Simulation summary

Task: estimate the r²SCAN result for SrCdF4 [Cmc21, no. 36].
Answer: electron band mass 0.61 m₀

Q: What does HSE06 give for SrSn4Se5 [Immm] (-3% uniaxial strain along [010], other dimensions held)?
A: The computed smallest direct gap is 0.374 eV.

Q: What does r²SCAN give for InGa5NPSb4 [Pmm2, no. 25] (remark: doubtful: the cell and its end members may not have kept one structure)?
A: The formation energy referenced to the Pmm2 phases of In6NPSb4 and Ga6NPSb4 is -37.88 meV atom⁻¹.

Task: estimate the rVV10 result for AsS2 [C2/m, no. 12].
Answer: cell volume per atom 22.3 Å³ per atom

Task: estimate the SevenNet-l3i5 (machine-learned potential) result for YZr2Al [P4/mmm] (on the lattice of ScZr2Al) (remark: without LO-TO splitting).
Answer: highest Γ-point phonon frequency 295 cm-1

Q: What does HSE06 give for Sc3AuGa2AlGe2 [Amm2, no. 38]?
A: The cell volume per atom is 18.0 Å³ per atom.

Q: What does HSE06 give for YC [Cmcm] (on the lattice of YB)?
A: The DOS within ~0.2 eV of EF is 0.427 states/eV per atom and the Fermi-surface average of vF is 5.200 10⁵ m/s.

Task: estimate the LDA+U result for zinc thioaluminate [P-42m, no. 111].
Answer: computed VBM–CBM gap 2.75 eV
When ZnAl2S4 (layered hexagonal) is measured, the band gap is 4.36 eV.

Q: What does PBEsol+DMFT give for SrMoAsO6 [P312]?
A: The max. long-lived d moment (PM state) is 0.646 μB and the largest instantaneous d-shell magnetic moment is 1.618 μB.

Q: What does r2SCAN-L give for BaZnBiH [P3m1]?
A: The cell volume per atom is 24.7 Å³ per atom.

Task: estimate the LDA result for ScLiTe2 [R3m, no. 160].
Answer: computed VBM–CBM gap 0.59 eV

Q: What does HSE06+BSE give for Li2Ga2Se3Te [C2, no. 5] ((010) biaxial strain, ε = +2%)?
A: The BSE refractive index at 589 nm is 2.874.

Q: What does LAK give for VCr3 [Fm-3m, no. 225]?
A: The ΔHf is 0.38 eV atom⁻¹.

Q: What does PBEsol give for Al4AsSbBi2 [P2/m]?
A: The cell volume per atom is 23.0 Å³ per atom.

Q: What does mTASK give for BaCaGeS4 [P21/m]?
A: The electron band mass is 1.02 m₀.

Q: What does PBEsol give for BaCu2O2 [I41/amd, no. 141]?
A: The lowest optical-branch frequency at the BZ center (negative for an imaginary mode) is 38.92 cm-1, the isotropic average of the lattice thermal conductivity tensor at room temperature is 2.386 W/mK, the κL (⊥ c, 300 K) is 2.572 W/mK, the c-axis κ_lat at room temperature is 2.014 W/mK and the directionally averaged lattice thermal conductivity at room temperature without isotope scattering is 2.395 W/mK.

Task: estimate the PET-OMAD-S+D3(BJ) (machine-learned potential) result for AlPS2Se2 [C2, no. 5] (remark: doubtful: it relaxed to a cell whose proportions differ from the given one's by over 8%; without LO-TO splitting).
Answer: highest Γ-point phonon frequency 526 cm-1

Q: What does r2SCAN0 give for AgCuAl2O4 [P-6m2, no. 187] ((0001) biaxial strain, ε = -1%)?
A: The computed VBM–CBM gap is 3.33 eV.

Q: What does HSE12s+SOC give for IrPt4Al5 [P4/m, no. 83] (remark: doubtful)?
A: The DOS within ~0.2 eV of EF is 0.260 states/eV per atom.

Q: What does PBEsol give for Heusler ZrAu2In [Fm-3m, no. 225]?
A: The resistivity ρ at 300 K is 25.0 micro-ohm cm.

Q: What does r²SCAN give for Na2AlInH8 [Amm2, no. 38]?
A: The highest zone-center phonon frequency of the computed cell is 1834 cm-1 and the formation energy referenced to the Cmcm phases of NaInH4 and NaAlH4 is 2.245 meV atom⁻¹.

Task: estimate the r²SCAN result for Ba3Sr3As2PBr3 [Cm, no. 8] ((010) biaxial strain, ε = +2.4%).
Answer: static relative permittivity 13.5

Q: What does HSE06 give for AlPd2Cu [Fm-3m, no. 225]?
A: The ΔHf is -0.77 eV atom⁻¹.

Q: What does PBEsol give for CoNi [Pm-3m]?
A: The net magnetic moment μ is 1.13 μB per atom.
Experiment gives Co0.5Ni0.5 (alloy, Fm-3m) a saturation moment per atom of 1.14 μB.

Q: What does r²SCAN give for tetragonal perovskite SRO [I4/mcm, no. 140] (-2% [001] uniaxial strain)?
A: The lowest optical-branch frequency at the BZ center (negative for an imaginary mode) is -128.9 cm-1.

Q: What does r²SCAN give for Zn4SnSe5 [I4/mmm, no. 139] (remark: without LO-TO splitting)?
A: The highest Γ-point phonon frequency is 191 cm-1.

Task: estimate the r²SCAN result for MgGa2S3Se [P1, no. 1] (at the lattice parameters of CdGa2S3Se).
Answer: static relative permittivity 8.1

Q: What does PBEsol give for ordered AlAs0.25P0.75 [Pmm2, no. 25]?
A: The Hill-averaged shear modulus GH is 44.17 GPa, the VRH-averaged elastic modulus E is 112.6 GPa, the Poisson's ratio (Hill) is 0.274, the Vickers hardness predicted by an empirical model is 6.669 GPa and the polycrystalline longitudinal sound velocity is 7.222 km s⁻¹.

Task: estimate the r2SCAN+D3(BJ) result for In4TeSe2S [Cm, no. 8] ((100) biaxial strain, ε = -3%).
Answer: largest Se–ligand distance in the first coordination shell 2.640 angstrom and strain perpendicular to the (100) plane 2.244 %

Q: What does r²SCAN give for Sc3ZrO [Pm-3m, no. 221] (at the lattice parameters of Y3ZrO)?
A: The mean nearest-neighbor separation is 2.623 angstrom and the average of the 2 shortest interatomic distances from the Sc site is 2.422 angstrom.

Task: estimate the HSE06 result for Rb3K3TeS2Se3 [R3, no. 146] (+1.5% [1-100] uniaxial strain, lateral dimensions fixed).
Answer: computed smallest direct gap 2.088 eV, energy difference ΔE with respect to the unstrained lattice 0.752 meV atom⁻¹ and σ (uniaxial, tension positive) 0.422 GPa

Task: estimate the r²SCAN result for KRhF6 [R-3, no. 148] (at 5 GPa).
Answer: net magnetic moment μ 0.25 μB per atom